First-principles data

Crystal; Space group; Method; Result
LaPd3P2; C2/m; DFT (r2SCAN); "P 3p orbital occupancy per atom 3.6; phosphorus 3p band centre (filled states only, Fermi level at zero) -4.11 eV"
ZrGaH; Pnma; DFT (r2SCAN); "Vzz at the Zr nucleus -1.74 ×10²¹ V/m²; (Vxx − Vyy)/Vzz at the Zr site 0.91; magnitude of the Zr quadrupole coupling constant 7.40 MHz; highest zero-field quadrupole resonance frequency of the Zr nuclei 1.99 MHz; Vzz at the Ga nucleus 2.14 ×10²¹ V/m²; (Vxx − Vyy)/Vzz at the Ga site 0.69"
GeHTe; P-1; r2SCAN+rVV10; electron band mass 0.14 m0
Ba6S2I3Br; C2/m; r2SCAN+rVV10; atomic volume 37.0 A^3/atom
Cs2PdF6; Fm-3m; DFT (r2SCAN); "rate of change of the band gap with pressure -43.4 meV/GPa; calculated dE_g/d ln V 0.76 eV; calculated hydrostatic deformation potential of the lowest direct gap (dE/d ln V) 0.33 eV; modulus of hydrostatic compression 17.6 GPa"
Y7NBr12; R-3; r2SCAN+rVV10; "distance between the nearest yttrium and nitrogen atoms 2.42 Å; distance between the nearest yttrium and bromine atoms 2.83 Å"
Hf2Rh5Al; Pbam; DFT (r2SCAN); "Hf-5d N(EF) per eV per Hf atom 0.21; Rh-4d N(EF) per eV per Rh atom 0.64; Al-3p N(EF) per eV per Al atom 0.21"
Ca3SnSe4; P4/mmm; r2SCAN+rVV10 shifted to the HSE06 gap; "calculated blueshift of the absorption onset from the bandgap 0.00 eV; E_onset (direct absorption, α = 10/μm) 1.50 eV; α_direct at λ = 589 nm 27 per μm; theoretical maximum power conversion efficiency of a 0.5 μm thick solar cell from direct absorption 21.0 %"
Sr2RuNbO6; I4/m; DFT (r2SCAN); mass density 6.15 g/cm³
Cs3SrCu2Br9; P-3m1; r2SCAN+rVV10; "ab-plane effective electron mass 0.87 m0; effective mass of electrons along the crystallographic c axis 10 m0"
BiCuIrO5; Cc; DFT (r2SCAN); E_f -0.89 eV per atom
Ba8PdAu2N; Cmmm; DFT (r2SCAN); "energy width ΔE of the hyperbolic window 0.00 eV; mean imaginary part of the interband dielectric function from 800 to 2500 nm 24"